Relaxed structures from a DFT study of Si on Hf's site next to Si on Hf's site in HfSiO4 (I41/amd)

They can include metastable forms and reference structures, such as a clean host or a free molecule. Learned potentials proposed many of the starting structures, and made any amorphous part.

A periodic cell (Hf28O120Si32, charge +1, net moment 1 μB), relaxed in HSE06:
180
Lattice="9.8859 3.2953 8.9375 3.2953 -9.8859 -8.9375 -3.2953 9.8859 -8.9375" pbc="T T T"
O -0.046 1.214 -15.96
Si -0.006 0.016 -14.862
O 1.224 -3.3 -14.467
O 1.209 0.042 -13.8
Hf 3.286 0.014 -13.402
Si 0.048 3.262 -13.431
O 3.299 -2.074 -13.005
O 3.324 2.117 -12.996
O 0.371 4.553 -12.431
O -0.016 2.124 -12.301
Si 3.307 -3.289 -11.926
Si 3.258 3.255 -11.873
O 2.082 0.014 -11.501
O 4.498 0.011 -11.507
O -2.12 6.725 -11.456
O 2.096 -3.305 -10.853
O 4.518 -3.287 -10.851
O 4.511 3.348 -10.868
O 2.08 3.232 -10.771
Si 3.317 -6.617 -10.433
Si 3.291 0 -10.42
Hf 6.577 3.297 -10.424
Hf -0.006 3.286 -10.345
O 6.59 -1.179 -10.015
O 0.007 1.195 -10.005
O 6.59 1.23 -10.028
O -0.063 5.247 -9.874
O 3.349 -7.868 -9.393
O 3.302 -5.414 -9.352
O 3.292 -1.218 -9.351
O 3.301 1.212 -9.347
O 3.279 5.362 -9.317
Hf 3.334 -3.302 -8.937
Si 0.011 -0.017 -8.936
Si 6.59 0.027 -8.921
Hf 3.285 3.289 -8.9
Si -0.046 6.515 -8.948
Hf 9.814 3.295 -8.828
O 1.234 -3.288 -8.527
O 5.392 -3.304 -8.549
O 1.205 3.229 -8.475
O 5.374 3.277 -8.532
O 7.787 3.256 -8.497
O 5.37 -6.622 -7.909
O 5.36 0.049 -7.879
O 7.845 0.071 -7.908
O -1.243 6.611 -7.856
O 1.184 6.667 -7.908
O 1.214 -0.013 -7.849
Hf 3.301 -6.569 -7.459
Hf 3.324 -0.02 -7.452
Hf 3.285 6.587 -7.479
Si 6.607 -3.307 -7.427
Si 6.56 3.25 -7.422
Si -0.018 3.268 -7.418
O 3.266 -4.521 -7.058
O 3.332 -2.092 -7.019
O 3.297 2.071 -7.019
O 9.915 2.102 -7.009
O 3.28 4.504 -7.021
O 6.614 -4.647 -6.564
O 6.645 -1.975 -6.582
O -0.006 4.509 -6.377
O 6.576 4.494 -6.38
O -0.048 8.689 -6.386
O -0.013 2.072 -6.321
O 6.573 2.06 -6.336
Hf 6.6 -6.549 -6.022
Si 3.23 -3.318 -5.95
Si 3.291 3.288 -5.955
Hf -0.006 6.601 -5.972
Hf 6.587 6.561 -5.962
Hf 6.592 -0.128 -5.892
O 4.516 -6.663 -5.605
O 8.698 0.023 -5.551
O 2.079 6.611 -5.575
O 4.508 6.607 -5.56
O 2.051 -0.004 -5.518
O 4.484 -0.007 -5.526
O 8.683 6.645 -5.499
O 4.56 -3.447 -5.014
O 1.94 -3.279 -5.023
O 8.653 -3.341 -4.925
O 2.084 3.281 -4.872
O 4.495 3.302 -4.87
O 8.674 3.306 -4.859
O 2.058 9.9 -4.902
Si 3.277 0.006 -4.48
Si 9.892 0 -4.46
Hf 6.591 3.278 -4.469
Si 3.29 6.619 -4.491
Hf 0.009 3.302 -4.447
O 6.595 -1.143 -4.08
O 0.023 5.38 -4.064
O 6.595 5.386 -4.069
O 6.603 7.817 -4.053
O 6.263 -5.344 -3.961
O 0.06 1.184 -4.001
O 6.6 1.297 -3.965
Si 4.973 -4.314 -3.745
O 3.233 -1.338 -3.481
O 9.896 -5.357 -3.405
O 9.876 -1.233 -3.407
O 9.899 1.211 -3.385
O 3.288 5.404 -3.419
O 3.284 7.826 -3.408
O 3.31 1.162 -3.342
Si 6.634 0.004 -2.998
Hf 9.878 3.298 -2.958
Hf 3.312 3.372 -3.013
Si 6.606 6.591 -2.991
Hf 3.266 9.894 -2.984
Hf 9.873 -3.29 -2.915
O 12 -3.313 -2.575
O 1.245 3.285 -2.56
O 5.369 3.321 -2.553
O 5.356 9.862 -2.582
O 5.318 -3.441 -2.451
O 7.813 3.33 -2.55
O 7.962 -3.346 -2.364
Si 2.178 -1.922 -2.422
O 1.364 -0.458 -2.109
O 5.408 0.001 -1.88
O 7.823 -0.007 -1.886
O 5.392 6.594 -1.921
O 7.828 6.618 -1.925
Si 6.648 -3.329 -1.501
Hf 9.911 -0.013 -1.494
Si 6.594 3.294 -1.492
Hf 3.298 6.638 -1.474
Hf 3.489 0.257 -1.367
Si 6.462 9.882 -1.438
O 3.092 -2.042 -1.074
O 9.894 2.07 -1.074
O 3.318 2.183 -1.087
O 3.306 4.562 -1.096
O 9.998 -4.541 -1.039
O 9.982 -2.087 -1.044
O 6.543 -2.092 -0.44
O 6.598 2.072 -0.426
O 6.59 4.5 -0.408
O 6.587 8.662 -0.421
O 6.583 11.113 -0.403
Si 9.916 -3.313 0.014
Hf 6.656 -0.021 -0.004
Si 3.308 3.396 0.008
Hf 6.562 6.57 -0.021
O 4.515 0.048 0.444
O 8.693 -0.029 0.382
O 2.089 0.081 0.361
O 4.523 6.577 0.38
O 8.646 6.507 0.454
O 4.533 3.249 1.044
O 8.676 -3.313 1.054
O 11.113 -3.326 1.111
O 8.676 3.296 1.07
Si 3.262 0.026 1.501
Si 9.896 -0.017 1.459
Hf 6.599 3.282 1.478
Hf 6.57 9.887 1.528
O 6.585 -1.209 1.879
O 6.603 1.215 1.895
O 6.594 5.359 1.911
O 6.598 7.807 1.91
O 9.829 -1.241 2.521
O 9.811 1.204 2.515
O 3.274 1.229 2.568
Hf 9.878 3.28 2.944
Si 6.668 6.584 2.944
Si 6.567 -0.002 2.963
O 5.362 3.324 3.412
O 7.803 3.305 3.391
O 7.77 -0.011 4.041
O 7.822 6.587 4.056
Hf 9.847 -0.055 4.353
Si 6.59 3.31 4.464
O 9.83 2.026 4.839
O 6.616 2.104 5.548
Si 9.851 3.222 5.909
O 8.766 3.278 7.083

A periodic cell (Hf28O120Si32), relaxed in HSE06:
180
Lattice="9.8859 3.2953 8.9375 3.2953 -9.8859 -8.9375 -3.2953 9.8859 -8.9375" pbc="T T T"
O 0.023 1.196 -15.977
Si 0.026 0.006 -14.885
O 1.277 -3.308 -14.444
O 1.234 -0.007 -13.794
Hf 3.337 -0.005 -13.369
Si -0.016 3.274 -13.414
O 3.291 2.087 -12.987
O 3.524 -2.098 -12.856
O -0.005 2.087 -12.296
O -0.032 4.5 -12.338
Hf 0.011 0.014 -11.91
Si 3.278 3.32 -11.938
Si 3.798 -3.291 -11.736
O 2.081 -0.016 -11.468
O 4.501 0.025 -11.459
O -2.08 6.57 -11.457
O 2.059 3.322 -10.855
O 4.482 3.343 -10.851
O 2.737 -3.187 -10.481
Si 3.296 -6.628 -10.405
Si 3.288 0.031 -10.4
Hf -0.024 3.306 -10.438
Hf 6.591 3.307 -10.443
O 6.615 -1.093 -10.075
O -0.023 1.226 -10.004
O 6.591 1.316 -9.959
O 0.001 5.367 -9.996
O 3.295 -7.906 -9.405
O 3.269 5.401 -9.37
O 3.271 -5.497 -9.289
O 3.275 1.239 -9.334
O 3.248 -1.151 -9.237
Si 6.589 0.038 -8.958
Hf 3.283 3.332 -8.955
Si -0.003 0.019 -8.925
Hf 9.886 3.285 -8.921
Si 0.002 6.576 -8.904
Si 3.086 -2.795 -8.793
O 1.38 -3.211 -8.554
O 1.172 3.32 -8.521
O 5.358 3.335 -8.519
O 7.802 3.315 -8.516
O 4.655 -3.266 -8.41
O 5.385 -6.614 -7.905
O 5.36 0.04 -7.872
O -1.222 6.566 -7.85
O 7.791 0.019 -7.839
O 1.201 0.055 -7.842
O 1.212 6.594 -7.818
Si 6.088 -3.299 -7.628
Hf 3.277 -6.559 -7.491
Si 6.582 3.295 -7.454
Hf 3.312 6.595 -7.457
Hf 3.286 0.07 -7.394
Si -0.027 3.324 -7.426
O 3.042 -2.116 -7.063
O 3.283 4.516 -7.059
O 3.266 2.108 -7.031
O 9.902 2.065 -6.999
O 3.126 -4.669 -6.787
O 6.362 -4.491 -6.508
O 6.42 -2.1 -6.538
O -0.024 2.106 -6.358
O 6.583 2.073 -6.378
O 6.584 4.49 -6.355
O -0.016 4.527 -6.322
O 0.019 8.66 -6.319
Hf 6.549 -6.585 -5.995
Hf 6.6 -0.021 -6.003
Si 3.288 3.325 -5.967
Hf 6.611 6.578 -5.976
Si 3.188 -3.337 -5.949
Hf 0.071 6.594 -5.855
O 4.501 -0.033 -5.554
O 4.55 6.531 -5.62
O 4.507 -6.648 -5.529
O 2.085 0.023 -5.524
O 8.715 -0.022 -5.517
O 2.146 6.521 -5.511
O 8.623 6.475 -5.486
O 8.609 -3.282 -4.919
O 4.444 -3.225 -4.916
O 2.089 3.329 -4.873
O 4.506 3.273 -4.902
O 8.696 3.283 -4.866
O 2.084 9.944 -4.897
O 2.04 -3.235 -4.806
Hf 6.519 -3.298 -4.571
Si 3.302 -0.029 -4.459
Si 9.944 -0.003 -4.454
Hf 6.602 3.279 -4.48
Si 3.403 6.633 -4.477
Hf -0.009 3.317 -4.424
O 6.571 -5.364 -4.108
O 6.606 -1.231 -4.104
O 6.615 1.19 -4.068
O 0.007 1.223 -4.048
O 6.53 5.349 -4.025
O 6.501 7.793 -4.03
O 0.171 5.396 -3.888
O 3.465 7.966 -3.639
O 9.87 -5.36 -3.427
O 3.308 -1.22 -3.367
O 9.975 -1.198 -3.353
O 3.324 1.188 -3.395
O 3.549 5.412 -3.364
O 9.975 1.194 -3.349
Hf 3.279 -3.299 -2.969
Hf 9.88 -3.306 -2.986
Si 0.009 0.001 -2.972
Si 6.618 -0.028 -3
Hf 3.305 3.226 -3.032
Si 6.471 6.568 -2.973
Hf 3.313 9.855 -2.935
O 5.379 -3.297 -2.608
O 7.812 -3.27 -2.576
O 11.98 -3.314 -2.587
O 5.389 3.241 -2.584
O 1.231 3.256 -2.554
O 7.818 3.281 -2.56
O 5.397 9.951 -2.578
O 1.936 6.562 -2.016
O 1.233 -0.039 -1.907
O 5.419 -0.024 -1.905
O 7.851 -0.02 -1.92
O 5.21 6.507 -1.872
O 7.675 6.595 -1.873
Si 3.504 6.092 -1.633
Si 6.588 -3.28 -1.522
Hf 3.307 -0.036 -1.471
Hf 9.895 0.002 -1.5
Si 6.593 3.278 -1.501
Si 6.575 9.88 -1.475
O 3.342 4.447 -1.189
O 9.889 -4.482 -1.108
O 3.321 -2.104 -1.056
O 9.957 -2.053 -1.067
O 3.316 2.057 -1.093
O 9.926 2.086 -1.055
O 6.589 -2.071 -0.43
O 6.613 2.07 -0.422
O 6.551 4.506 -0.434
O 6.519 8.644 -0.422
O 6.587 11.073 -0.381
Si 9.901 -3.288 -0.013
Hf 6.614 -0.01 0.012
Si 3.303 3.265 -0.026
Hf 6.581 6.59 0.011
O 3.854 6.483 0.055
O 2.109 -0.047 0.425
O 4.531 -0.026 0.429
O 8.801 -0.004 0.385
O 8.625 6.611 0.431
O 8.67 -3.274 1.031
O 4.51 3.312 1.041
O 11.08 -3.359 1.089
O 8.658 3.311 1.071
Si 3.313 -0.024 1.512
Si 10.005 0.024 1.484
Hf 6.58 3.282 1.483
Hf 6.596 9.898 1.497
O 6.622 -1.204 1.912
O 6.596 1.209 1.869
O 6.502 5.397 1.861
O 6.502 7.79 1.864
O 9.976 -1.201 2.542
O 9.946 1.243 2.536
O 3.299 1.209 2.561
Si 6.607 0.022 2.988
Hf 9.874 3.312 2.992
Si 6.533 6.595 2.966
O 5.357 3.304 3.367
O 7.78 3.308 3.377
O 7.853 0.116 3.997
O 7.761 6.613 4.028
Hf 9.866 0.013 4.487
Si 6.565 3.29 4.459
O 9.893 2.102 4.866
O 6.567 2.1 5.551
O 8.675 3.276 7.027

A periodic cell (Hf28O120Si32, charge -2), relaxed in HSE06:
180
Lattice="9.8859 3.2953 8.9375 3.2953 -9.8859 -8.9375 -3.2953 9.8859 -8.9375" pbc="T T T"
O -0.057 1.216 -15.975
O 1.22 -3.29 -14.468
O 1.207 0.031 -13.822
Hf 3.302 -0.038 -13.431
Si 0.101 3.34 -13.434
O 3.296 -2.097 -12.993
O 3.332 2.016 -12.988
O 0.536 4.576 -12.46
O -0.015 2.154 -12.337
Si 3.301 -3.31 -11.92
Hf 0.002 0.044 -11.914
Si 3.26 3.168 -11.872
O 2.076 0.007 -11.497
O 4.497 -0.027 -11.511
O 4.509 3.297 -10.861
O 2.088 -3.295 -10.843
O 4.515 -3.311 -10.844
O 2.102 3.159 -10.75
Si 3.301 -6.604 -10.443
Si 3.295 -0.013 -10.428
Hf 6.59 3.295 -10.426
Hf 0.021 3.359 -10.39
O 6.557 -1.225 -10.013
O -0.009 1.224 -10.029
O 6.532 1.223 -9.998
O -0.044 5.223 -9.808
O 3.269 -7.811 -9.367
O 3.308 -5.387 -9.382
O 3.286 -1.228 -9.361
O 3.339 1.187 -9.336
O 3.375 5.345 -9.306
Si 6.583 -0.009 -8.953
Si -0.002 6.562 -8.96
Hf 3.291 -3.306 -8.938
Hf 3.296 3.276 -8.897
O 1.195 -3.272 -8.513
O 5.382 -3.272 -8.51
O 1.218 3.223 -8.469
O 5.383 3.311 -8.521
O 7.805 3.293 -8.529
O 5.383 -6.687 -7.928
O 1.207 0.014 -7.875
O 5.39 -0.035 -7.85
O 7.792 0.008 -7.867
O 1.215 6.535 -7.835
O -1.21 6.568 -7.826
Hf 3.305 -6.598 -7.48
Si 6.6 3.332 -7.454
Si 6.599 -3.385 -7.447
Hf 3.286 -0.032 -7.443
Si -0.021 3.261 -7.433
Hf 3.283 6.58 -7.443
O 3.255 -4.528 -7.118
O 3.296 -2.1 -7.068
O 3.326 2.067 -7.015
O 9.885 2.087 -7.018
O 3.287 4.493 -7.025
O 6.634 -4.68 -6.537
O 6.592 2.11 -6.382
O -0.038 4.479 -6.363
O 6.609 4.529 -6.367
O 0.002 8.652 -6.39
O 6.704 -2.164 -6.313
O -0.017 2.066 -6.339
Hf 6.596 -6.646 -6.031
Si 3.147 -3.332 -6.006
Hf 6.596 0.078 -6.013
Si 9.877 3.31 -5.958
Hf 0.005 6.57 -5.986
Si 3.297 3.288 -5.947
Hf 6.599 6.635 -5.949
O 4.528 -6.695 -5.65
O 2.097 -0.015 -5.577
O 4.538 -0.03 -5.564
O 8.683 0.024 -5.555
O 2.083 6.581 -5.529
O 4.507 6.563 -5.546
O 8.708 6.704 -5.494
O 1.835 -3.305 -5.17
O 4.425 -3.432 -5.063
O 8.628 -3.135 -4.88
O 2.072 3.316 -4.894
O 4.524 3.329 -4.892
O 8.67 3.308 -4.875
O 2.077 9.873 -4.9
Si 6.976 -2.778 -4.679
Si 3.31 -0.005 -4.475
Si 9.892 0.026 -4.464
Hf -0.004 3.284 -4.473
Hf 6.589 3.329 -4.46
Si 3.302 6.578 -4.463
O 6.771 -1.181 -4.116
O 6.587 1.215 -4.077
O -0.003 5.363 -4.053
O 6.531 7.791 -4.069
O 6.311 -5.496 -3.997
O -0.001 1.222 -4.042
O 6.617 5.382 -4.044
Si 5.234 -4.159 -3.86
O 3.307 1.295 -3.511
O 9.848 -5.347 -3.399
O 9.892 -1.189 -3.384
O 3.319 -1.141 -3.377
O 9.892 1.243 -3.395
O 3.306 5.372 -3.38
O 3.297 7.791 -3.388
Si 6.635 0.018 -2.991
Hf 3.3 3.268 -2.98
Si 6.604 6.604 -2.979
Hf 3.285 9.884 -2.991
Hf 9.887 -3.273 -2.923
O 11.972 -3.299 -2.575
O 1.215 3.287 -2.577
O 5.396 3.305 -2.572
O 7.808 3.307 -2.564
O 7.676 9.874 -2.621
O 7.887 -3.222 -2.453
O 5.257 9.905 -2.466
O 5.302 -3.532 -2.353
O 1.19 0.007 -1.897
O 5.422 -0.034 -1.938
O 7.836 0.009 -1.923
O 5.395 6.583 -1.897
O 7.83 6.637 -1.924
Hf 3.297 -0.154 -1.579
Si 6.633 -3.337 -1.463
Hf 9.898 0.02 -1.473
Si 6.597 3.3 -1.484
Hf 3.301 6.58 -1.486
Si 6.565 9.889 -1.5
O 9.925 -4.506 -1.059
O 3.318 2.041 -1.148
O 9.879 2.1 -1.078
O 3.314 4.489 -1.059
O 9.955 -2.072 -1.048
O 3.292 -1.978 -0.843
O 6.557 -2.104 -0.403
O 6.616 2.078 -0.425
O 6.582 4.512 -0.407
O 6.571 8.68 -0.395
O 6.582 11.096 -0.391
Si 9.901 -3.293 0.02
Hf 0.021 -0.008 -0.003
Hf 6.577 -0.017 -0.005
Si 3.315 3.22 -0.045
Si 9.875 3.318 -0.005
Hf 6.591 6.611 -0.006
O 2.05 0.046 0.448
O 4.541 0.038 0.427
O 8.663 -0.003 0.375
O 4.508 6.615 0.403
O 8.641 6.492 0.452
O 4.529 3.182 1.036
O 8.676 -3.307 1.072
O 11.107 -3.304 1.102
O 8.658 3.337 1.065
Si 3.302 -0.023 1.457
Si 9.846 0.008 1.494
Hf 6.59 3.29 1.491
Hf 6.625 9.903 1.476
O 6.606 -1.214 1.906
O 6.613 1.217 1.912
O 6.509 5.386 1.936
O 6.596 7.817 1.901
O 9.771 -1.24 2.509
O 9.766 1.257 2.506
O 3.311 1.17 2.565
Si 6.609 -0.001 2.984
Hf 9.883 3.272 2.983
Si 6.578 6.619 2.974
O 5.348 3.304 3.411
O 7.777 3.328 3.39
O 7.789 0.003 4.088
O 7.755 6.581 4.071
Hf 9.922 0.01 4.548
Si 6.572 3.315 4.473
O 9.84 2.111 4.861
O 6.575 2.103 5.548
Si 9.876 3.296 5.959
O 8.654 3.292 7.026

A periodic cell (Hf28O120Si32, charge +1, net moment 1 μB), relaxed in DD-r2SCAN (26.9% exact exchange):
180
Lattice="9.8282 3.2761 8.9057 3.2761 -9.8282 -8.9057 -3.2761 9.8282 -8.9057" pbc="T T T"
O -0.048 1.208 -15.9
O 1.216 -3.282 -14.411
O 1.2 0.042 -13.755
Hf 3.263 0.014 -13.353
Si 0.043 3.246 -13.38
O 3.277 -2.061 -12.954
O 3.302 2.105 -12.947
O 0.368 4.533 -12.39
O -0.019 2.112 -12.259
Si 3.285 -3.271 -11.884
Si 3.24 3.24 -11.832
O 2.065 0.015 -11.456
O 4.47 0.012 -11.462
O -2.106 6.68 -11.415
O 2.079 -3.287 -10.818
O 4.49 -3.27 -10.816
O 4.487 3.329 -10.833
O 2.065 3.215 -10.739
Si 3.294 -6.579 -10.395
Si 3.269 0 -10.382
Hf 6.54 3.276 -10.386
Hf -0.008 3.267 -10.312
O 6.549 -1.175 -9.974
O 0.005 1.189 -9.966
O 6.551 1.222 -9.989
O -0.066 5.219 -9.838
O 3.329 -7.825 -9.365
O 3.277 -5.382 -9.32
O 3.27 -1.212 -9.323
O 3.278 1.207 -9.318
O 3.253 5.33 -9.288
Hf 3.311 -3.283 -8.904
Si 0.008 -0.017 -8.903
Si 6.549 0.026 -8.888
Hf 3.263 3.27 -8.869
Si -0.046 6.48 -8.917
Hf 9.757 3.273 -8.799
O 1.226 -3.27 -8.491
O 5.356 -3.288 -8.515
O 7.74 3.233 -8.462
O 5.338 3.256 -8.498
O 1.196 3.21 -8.442
O 5.334 -6.584 -7.882
O 5.325 0.052 -7.855
O 7.798 0.072 -7.883
O 1.177 6.629 -7.882
O 1.206 -0.012 -7.824
O -1.238 6.574 -7.833
Hf 3.263 6.548 -7.45
Hf 3.28 -6.531 -7.43
Si 6.564 -3.288 -7.399
Hf 3.302 -0.019 -7.426
Si -0.022 3.248 -7.393
Si 6.519 3.228 -7.395
O 3.245 -4.495 -7.026
O 3.31 -2.076 -6.991
O 3.272 2.057 -6.99
O 9.856 2.087 -6.981
O 3.259 4.479 -6.991
O 6.601 -1.961 -6.566
O 6.571 -4.619 -6.54
O -0.01 4.483 -6.359
O 6.535 4.466 -6.36
O -0.051 8.636 -6.366
O 6.532 2.043 -6.316
O -0.018 2.058 -6.302
Hf 6.558 -6.513 -5.996
Hf -0.008 6.562 -5.95
Si 3.214 -3.295 -5.928
Hf 6.551 -0.126 -5.87
Si 3.267 3.267 -5.933
Si 9.819 3.291 -5.904
Hf 6.546 6.521 -5.939
O 4.487 -6.624 -5.578
O 2.036 -0.007 -5.491
O 4.458 -0.003 -5.504
O 8.643 0.023 -5.528
O 2.062 6.571 -5.549
O 4.48 6.568 -5.535
O 8.626 6.606 -5.474
O 4.536 -3.421 -4.998
O 1.931 -3.257 -5.002
O 8.585 -3.321 -4.91
O 2.066 3.26 -4.858
O 4.467 3.278 -4.856
O 2.041 9.841 -4.887
O 8.619 3.286 -4.846
Si 3.259 0.004 -4.463
Hf 6.548 3.255 -4.453
Si 3.268 6.579 -4.474
Si 9.831 0 -4.443
Hf 0.003 3.281 -4.432
O 6.555 -1.148 -4.063
O 6.553 5.349 -4.05
O 0.059 1.178 -3.98
O 0.019 5.346 -4.046
O 6.56 7.77 -4.033
O 6.225 -5.308 -3.944
O 6.559 1.28 -3.948
Si 4.944 -4.28 -3.732
O 3.218 -1.333 -3.471
O 9.839 -5.325 -3.394
O 9.813 -1.229 -3.399
O 9.839 1.205 -3.376
O 3.267 5.369 -3.409
O 3.263 7.78 -3.398
O 3.286 1.154 -3.331
Si 6.593 -0.008 -2.987
Hf 3.288 3.348 -3
Si 6.564 6.549 -2.98
Hf 3.245 9.835 -2.972
Hf 9.814 -3.272 -2.902
Hf 9.818 3.278 -2.948
O 11.925 -3.295 -2.561
O 5.323 9.802 -2.57
O 1.235 3.267 -2.547
O 5.333 3.296 -2.54
O 7.765 3.307 -2.537
O 5.278 -3.416 -2.439
O 7.909 -3.33 -2.353
Si 2.172 -1.921 -2.418
O 1.359 -0.462 -2.107
O 5.371 -0.006 -1.878
O 7.776 -0.011 -1.882
O 5.356 6.552 -1.917
O 7.782 6.578 -1.923
Si 6.6 -3.308 -1.495
Hf 9.849 -0.013 -1.488
Si 6.552 3.272 -1.486
Hf 3.276 6.597 -1.468
Hf 3.463 0.25 -1.363
Si 6.426 9.819 -1.435
O 3.074 -2.029 -1.071
O 9.834 2.056 -1.065
O 3.292 2.167 -1.078
O 3.285 4.534 -1.088
O 9.938 -4.517 -1.031
O 9.92 -2.075 -1.036
O 6.501 -2.078 -0.44
O 6.556 2.055 -0.427
O 6.549 4.473 -0.41
O 6.548 8.607 -0.422
O 6.546 11.046 -0.409
Si 9.856 -3.295 0.015
Hf 6.612 -0.022 -0.003
Si 3.285 3.374 0.009
Hf 6.521 6.529 -0.019
O 4.486 0.045 0.446
O 8.638 -0.03 0.386
O 2.072 0.076 0.363
O 4.494 6.536 0.383
O 8.591 6.469 0.456
O 8.62 -3.294 1.047
O 4.504 3.229 1.038
O 11.047 -3.308 1.105
O 8.621 3.276 1.063
Si 3.24 0.024 1.496
Si 9.836 -0.018 1.456
Hf 6.557 3.263 1.474
Hf 6.53 9.828 1.522
O 6.544 -1.204 1.878
O 6.56 1.209 1.894
O 6.548 5.325 1.91
O 6.554 7.762 1.908
O 9.772 -1.237 2.511
O 9.752 1.197 2.504
O 3.252 1.222 2.555
Hf 9.818 3.259 2.935
Si 6.621 6.544 2.934
Si 6.525 -0.003 2.953
O 5.326 3.307 3.407
O 7.757 3.286 3.383
O 7.723 -0.012 4.025
O 7.766 6.547 4.041
Hf 9.786 -0.056 4.341
Si 6.55 3.29 4.45
O 9.769 2.012 4.827
O 6.577 2.088 5.525
Si 9.794 3.202 5.891
O 8.713 3.257 7.056

A periodic cell (Hf28O120Si32), relaxed in DD-r2SCAN (26.9% exact exchange):
180
Lattice="9.8282 3.2761 8.9057 3.2761 -9.8282 -8.9057 -3.2761 9.8282 -8.9057" pbc="T T T"
O 0.023 1.193 -15.917
Si 0.025 0.008 -14.833
O 1.269 -3.289 -14.393
O 1.228 -0.005 -13.749
Si -0.017 3.255 -13.366
Hf 3.315 -0.005 -13.322
O 3.271 2.072 -12.937
O 3.501 -2.084 -12.808
O -0.008 2.073 -12.255
O -0.035 4.476 -12.299
Hf 0.01 0.013 -11.867
Si 3.256 3.299 -11.895
Si 3.769 -3.271 -11.695
O 2.068 -0.017 -11.423
O 4.476 0.023 -11.415
O -2.067 6.532 -11.412
O 2.042 3.301 -10.82
O 4.456 3.32 -10.815
O 2.706 -3.17 -10.45
Si 3.276 -6.579 -10.367
Si 3.27 0.026 -10.362
Hf -0.032 3.286 -10.4
Hf 6.551 3.284 -10.405
O 6.579 -1.1 -10.038
O -0.024 1.219 -9.965
O 0 5.335 -9.957
O 6.553 1.3 -9.922
O 3.275 -7.852 -9.373
O 3.249 -5.452 -9.257
O 3.255 1.229 -9.303
O 3.249 5.366 -9.341
O 3.231 -1.153 -9.211
Si -0.002 0.017 -8.893
Si 6.552 0.028 -8.928
Hf 3.259 3.309 -8.923
Hf 9.83 3.269 -8.89
Si 0.002 6.538 -8.874
Si 3.07 -2.786 -8.766
O 1.38 -3.197 -8.515
O 1.161 3.299 -8.488
O 5.324 3.311 -8.486
O 7.757 3.294 -8.483
O 4.633 -3.25 -8.382
O 5.352 -6.574 -7.881
O 5.327 0.033 -7.851
O 7.748 0.016 -7.816
O 1.197 0.052 -7.818
O -1.217 6.528 -7.828
O 1.206 6.555 -7.796
Si 6.059 -3.281 -7.6
Hf 3.259 -6.52 -7.463
Hf 3.269 0.064 -7.369
Si -0.034 3.303 -7.401
Si 6.543 3.274 -7.428
Hf 3.292 6.555 -7.431
O 3.032 -2.103 -7.037
O 3.246 2.092 -7.002
O 9.844 2.054 -6.971
O 3.261 4.489 -7.033
O 3.108 -4.639 -6.757
O 6.327 -4.468 -6.488
O 6.385 -2.087 -6.517
O 6.544 2.058 -6.36
O -0.026 2.091 -6.341
O -0.019 4.501 -6.305
O 6.545 4.463 -6.337
O 0.019 8.608 -6.302
Hf 6.513 -6.547 -5.973
Hf 6.563 -0.022 -5.98
Hf 6.572 6.539 -5.956
Si 3.171 -3.313 -5.926
Si 3.267 3.304 -5.947
Hf 0.069 6.556 -5.838
O 4.524 6.487 -5.597
O 4.482 -6.609 -5.506
O 2.072 0.02 -5.5
O 4.479 -0.034 -5.53
O 8.662 -0.021 -5.492
O 8.573 6.436 -5.465
O 2.13 6.48 -5.489
O 8.559 -3.263 -4.902
O 4.422 -3.203 -4.901
O 2.073 3.31 -4.859
O 4.48 3.256 -4.889
O 8.643 3.264 -4.853
O 2.07 9.885 -4.884
O 2.028 -3.211 -4.792
Hf 6.483 -3.279 -4.552
Hf 6.562 3.26 -4.465
Si 3.381 6.589 -4.464
Si 3.285 -0.028 -4.443
Si 9.887 -0.003 -4.439
Hf -0.011 3.299 -4.41
O 6.533 -5.332 -4.088
O 6.571 -1.225 -4.084
O 0.008 1.219 -4.029
O 6.578 1.185 -4.049
O 6.49 5.317 -4.007
O 6.462 7.75 -4.013
O 0.167 5.363 -3.872
O 3.444 7.916 -3.632
O 9.812 -5.329 -3.418
O 3.291 -1.212 -3.357
O 3.306 1.184 -3.388
O 3.52 5.38 -3.353
O 9.923 -1.194 -3.346
O 9.923 1.189 -3.343
Hf 3.26 -3.279 -2.958
Hf 9.823 -3.288 -2.975
Si 0.009 0.003 -2.961
Si 6.586 -0.027 -2.988
Hf 3.283 3.212 -3.021
Si 6.432 6.531 -2.963
Hf 3.293 9.796 -2.927
O 5.346 -3.279 -2.594
O 7.769 -3.251 -2.562
O 11.909 -3.292 -2.574
O 5.355 3.224 -2.571
O 5.363 9.894 -2.566
O 1.225 3.244 -2.539
O 7.774 3.262 -2.547
O 1.919 6.526 -2.008
O 1.228 -0.035 -1.904
O 5.391 -0.023 -1.901
O 7.816 -0.02 -1.918
O 5.172 6.473 -1.874
O 7.627 6.558 -1.868
Si 3.482 6.062 -1.624
Si 6.55 -3.262 -1.516
Hf 3.293 -0.033 -1.467
Hf 9.857 0.001 -1.495
Si 6.554 3.259 -1.496
Si 6.535 9.824 -1.47
O 3.321 4.43 -1.179
O 9.831 -4.46 -1.1
O 9.903 -2.042 -1.059
O 3.297 2.047 -1.086
O 3.303 -2.089 -1.049
O 9.872 2.07 -1.047
O 6.552 -2.058 -0.432
O 6.576 2.057 -0.424
O 6.508 4.483 -0.437
O 6.478 8.594 -0.424
O 6.55 11.013 -0.384
Si 9.845 -3.272 -0.014
Hf 6.584 -0.01 0.01
Si 3.282 3.25 -0.027
Hf 6.523 6.552 0.011
O 3.846 6.447 0.061
O 2.096 -0.044 0.426
O 4.51 -0.024 0.431
O 8.753 -0.005 0.384
O 8.564 6.572 0.434
O 8.619 -3.255 1.022
O 4.484 3.294 1.033
O 11.017 -3.342 1.082
O 8.606 3.291 1.063
Si 3.296 -0.023 1.505
Si 9.949 0.021 1.479
Hf 6.542 3.263 1.478
Hf 6.557 9.84 1.491
O 6.587 -1.2 1.91
O 6.56 1.203 1.866
O 6.457 5.363 1.859
O 6.458 7.746 1.862
O 9.918 -1.197 2.53
O 3.281 1.204 2.547
O 9.89 1.236 2.523
Si 6.569 0.022 2.976
Hf 9.818 3.292 2.981
Si 6.493 6.556 2.955
O 5.324 3.281 3.36
O 7.737 3.288 3.369
O 7.807 0.117 3.981
O 7.718 6.573 4.008
Si 6.527 3.269 4.443
Hf 9.808 0.014 4.472
O 9.835 2.089 4.853
O 6.529 2.084 5.528
O 8.623 3.259 6.999
